Ti₆CBi₂ [#139], (101) slab, 14.5 Å film | HSE (remark: doubtful: the average over energy may be far from the value at the Fermi level itself, and can even change the other way) | N(E) within ~0.2 eV of E_F 0.498 states/eV per atom
LiNbO3-type ZnGeO3 [R3c], Pt substituting for Ge, 1 in 8 | RS-DDH | calculated widest band gap in the vicinity of the Fermi level 3.846 eV | calculated E_LUMO − E_HOMO 3.846 eV
AlRu₂Si [#123], Fe incorporated on the Ru sublattice (FeRu), 1 in 16 | r²SCAN+rVV10 | N(E) within ~0.4 eV of E_F 0.431 states/eV per atom
2H-NbSe2 [P63/mmc], Zr substituting for Nb, 1 in 8 | GFN1-xTB (tight binding) (remark: doubtful: it relaxed to a cell whose proportions differ from the given one's by over 8%) | N(E) within ~0.4 eV of E_F 1.030 states/eV per atom
TiW₂SiC₄ [#156], (112̄0) slab, 8.0 Å film | r²SCAN | electron affinity χ 4.37 eV
SnZnBa₂ [#225], Sr incorporated on the Ba sublattice (SrBa), 1 in 16 | r²SCAN | a 8.361 Å | average bond length at the dopant site (8 nearest neighbors) 3.522 Å | change in average atomic volume -0.851 %
AlGa₄La₅ [#123] | r²SCAN+SOC (remark: doubtful: it includes the strain energy of another functional's geometry) | formation enthalpy -0.58 eV atom⁻¹
TaBiO₄ [#2], Pd incorporated on the Ta sublattice (PdTa) (site 1 of 2), 1 in 4 | GGA-PBEsol (remark: doubtful: the moment doesn't fit the electron count, so bands are partly filled on this k-mesh) | total spin magnetic moment of the cell 0.613 Bohr magnetons | highest spin moment of any atom 0.122 Bohr magnetons
NbTiO₄ [#109], (110) slab, 9.4 Å film | r²SCAN | valence band maximum below the vacuum level 4.88 eV
La2GaTe [R-3m], (11-20) surface, 4.3 Å film | HSE | calculated band gap 0.00 eV
Sr2Pt3PdAl4 [P-4m2], neutral Pt vacancy (4-fold site), 30-atom cell, from the pure elements | GGA-PBEsol | formation energy 2.33 eV
ZnCuAs [#216], Cd incorporated on the Zn sublattice (CdZn), 1 in 8 | r²SCAN+SOC | N(E) within ~0.4 eV of E_F 0.222 states/eV per atom
MnY₂S₄ [#36] | r²SCAN (remark: not the ground state) | highest spin moment of any atom 4.472 Bohr magnetons
Nb2Cu [P4/nmm], (100) surface, 8.1 Å film | PET-OMat-S (machine-learned potential) | surface energy per unit area 2.14 J/m^2
Tl₂HSBr, film, in (100) orientation,, about 12 Å thick (on the ordered crystal's own axes) | HSE | electron affinity χ 2.66 eV
Ga₃ZnLa [#119] | GGA-PBEsol (remark: doubtful: it relaxed to a cell whose proportions differ from the given one's by over 8%) | N(E) within ~0.4 eV of E_F 0.302 states/eV per atom